When VRu2MoN4 in P-3m1 is calculated with SevenNet-0 (machine-learned potential), the mean atomic volume is 9.3 Å^3/atom.
When double perovskite NaLa2TaO6 (under biaxial strain of -1% in the (001) plane) is calculated with r²SCAN, the mean atomic volume is 13.7 Å^3/atom.